With TM, we obtain for silicon carbide (Cm, No. 8) (at 3 GPa) an average DOS within approximately ±0.2 eV of the Fermi level of 0.163 states/eV per atom. With HSEsol+SOC, we obtain for NaScCu2Cl6 (R-3) a Debye temperature from elastic constants of 217.3 K. Calculations on HfSiC2 (Pmc21) with PET-OMAD-S (machine-learned potential) yield a ΔEf of -0.15 eV atom⁻¹. Calculations on Y3Lu3WO12 (R3, No. 146) with r²SCAN+D3(BJ) (remark: doubtful) yield an electron band mass of 5.20 m₀. Calculations on Mg3TiAg4 (P4/mmm) with SOGGA yield a volume of 17.3 Å³/atom. With PET-OMAD-S (machine-learned potential), we obtain for Ba2AuAs (Fm-3m) an orientation-averaged phonon thermal conductivity at 300 K of 0.734 W/mK and a direction-averaged lattice contribution to the thermal conductivity at 300 K with every element isotopically pure of 0.735 W/mK. With PBEsol+DMFT, we obtain for Hf2MnVPt4 (Cmmm) a largest long-lived d-shell local moment in the paramagnetic state of 3.604 μ_B and a max. d-shell μ_inst of 3.741 μ_B. Calculations on Ge7Si5C2 (R3m) with HISS yield an average DOS within approximately ±0.4 eV of the Fermi level of 0.028 states/eV per atom. With r²SCAN, we obtain for Zn2Ga2O5 (R3m, No. 160) (under biaxial strain of -1.5% in the (10-10) plane) (remark: without LO-TO splitting) a highest Γ-point phonon frequency of 692 1/cm. With HSE, we obtain for La3CuSiSe7 (P63, No. 173) a calculated electronic band gap of 2.29 eV. With SevenNet-l3i5 (machine-learned potential), we obtain for Li2SrPbAs2 (P-3m1) a bulk modulus of 41 GPa. With AM05, we obtain for BaAlGaO4 (Cc, No. 9) an electron band mass of 0.41 m₀. Calculations on In4GaAsSb4 (R3m, No. 160) with PET-OMat-S (machine-learned potential) yield a bulk modulus of 39 GPa. With GGA-PBEsol, we obtain for RuPt2CuAl2 (P-4m2) a ΔEf of -0.19 eV atom⁻¹. Calculations on Hf2TiC2 (R-3m) with HSE (remark: without LO-TO splitting) yield a highest Γ-point phonon frequency of 635 1/cm. Calculations on LaAl2Sb (P4/mmm, No. 123) with r²SCAN yield a volume of 24.1 Å³/atom. Calculations on KYTe2 (R3m, No. 160) with optB88-vdW (remark: doubtful: it includes the strain energy of another functional's geometry) yield a ΔEf of -1.48 eV atom⁻¹. Calculations on Bi2Sb4O8Se (P-1, No. 2) with DD-r²SCANH+SOC yield a calculated minimum direct band gap of 2.968 eV. Calculations on MgPbC4N4S4 (I-4, No. 82) with r²SCAN0 yield a calculated minimum direct band gap of 3.991 eV. With r²SCAN, we obtain for delafossite CuGaO2 (R-3m) (+1% biaxial strain in the (10-10) plane, other dimensions held) a lowest zone-center optical phonon frequency (negative if imaginary) of 132.6 1/cm. With r²SCANh+SOC, we obtain for Cd4SnTe5 (R3m) a calculated minimum direct band gap of 1.357 eV. Calculations on wurtzite-derived Mg2PN3 (under biaxial strain of +1% in the (100) plane) with TM yield a strain energy Es of 1.736 meV/atom and a mean in-plane normal stress in the tension-positive convention of 2.808 GPa. Calculations on TiTaRuAl (Pmmm, No. 47) with GGA-PBEsol (remark: without LO-TO splitting) yield a highest Γ-point phonon frequency of 377 1/cm. Calculations on HfNb2 (P-62m, No. 189) with HISS yield a calculated electronic band gap of 0.00 eV.